DFT results

Calculations on Pt₃Ni₃Sb₂ (P4̄m2) with GGA-PBEsol yield a lattice constant a of 3.851 Å and a lattice constant c of 7.851 Å.

Calculations on the (010) surface of GeSiO4 (Cmmm) (6.1 Å film) with GGA-PBEsol yield an ionization energy of 8.00 eV.

Calculations on MgCdSn₂O₆ (R3) with mBJ yield a calculated band gap of 3.20 eV.

With GGA-PBEsol, we obtain for a neutral Ba vacancy (V_{Ba}) in 4H-BaSrMn₂O₆ (40-atom cell, from the pure elements) (remark: not the ground state) a formation energy of 7.76 eV.

With GGA-PBEsol, we obtain for the (110) surface of Ti₂ZrCN₂ (I4mm) (4.4 Å film) a density of states within about 0.2 eV of the Fermi level of 0.461 states/eV per atom.

With GGA-PBE, we obtain for ordered Ga₀.₅Al₀.₅P (P3m1) a volume of 20.9 Å³ per atom.

Calculations on MgZn₄S₂O₃ (Cm) with GGA-PBEsol yield a formation energy of -1.35 eV per atom.

Calculations on the (110) surface of Pt₃NiS₄ (Pmmm) (9.0 Å film) with SevenNet-0 (machine-learned potential) yield a surface energy of 0.45 J/m².

Calculations on the (100) surface of PtGe₂ (Pnnm) (11.5 Å film) with rSCAN (remark: doubtful: it includes the strain energy of another functional's geometry) yield a surface energy of 1.58 J/m².

With GGA-PBEsol, we obtain for the (11-20) surface of GaAlN2 (R3m) (6.3 Å film) a surface energy of 2.16 J/m².

Calculations on Zr₂O₂STe (P2₁) with GGA-PBE (remark: doubtful: it includes the strain energy of another functional's geometry) yield a formation energy of -2.19 eV per atom.

Calculations on a neutral Ge vacancy (V_{Ge}) (site 6 of 8) in Ge₄Si₃ (R3m) (42-atom cell, Ge-rich) with rev-vdW-DF2 (remark: doubtful: it includes the strain energy of another functional's geometry) yield a formation energy of 1.59 eV.

Calculations on ScInSi₂O₇ (C2) with LDA yield a volume of 11.5 Å³ per atom.

Calculations on the (100) surface of Al5P4As (I-4) (8.7 Å film) with GGA-PBEsol yield a mean distance to the nearest neighbour of 2.355 Å, a distance between the film's outermost nuclei of 7.969 Å and a shortest distance between two atoms of 2.304 Å.

Calculations on the (110) surface of rutile MgF₂ (9.8 Å film) with HSE06@PBE yield an electron affinity of 2.48 eV.

Calculations on a Ge-for-Al substitution (Ge_{Al}) in G-phase MnAl₁₂ (1 in 24) with r²SCAN yield a substitution energy of 0.47 eV.